Silicon hopping between interstitial positions in Ta (space group P4₂/mnm) was studied in RPBE on r²SCAN geometries (remark: the same calculation in r2SCAN missed its lab check), where its highest saddle-point energy relative to the substitutional solute equals 3.40 eV.